Simulation summary

Compound, Symmetry, System, Functional, Surface energy [J/m2]
TiZn8Ag16Si7Se32, I-4, (100) facet, r²SCAN, 0.88